Calculated properties

Calculations on the reaction Ru(EtCp)(dmpd)(g) + 22/3 H2(g) → Ru(s) + 16/3 C2H4(g) + 10/3 CH4(g) (dmpd: 2,4-dimethylpentadienyl) with ωB97M-V with measured sublimation enthalpies (remark: this method missed its lab check) yield a reaction enthalpy at 298 K of -1.56 eV.
Calculations on the reaction MoOF4(g) + 3 CO(g) → Mo(s) + 2 CF2O(g) + CO2(g) with ωB97M-V with measured sublimation enthalpies (remark: this method missed its lab check) yield a reaction enthalpy at 298 K of -0.12 eV.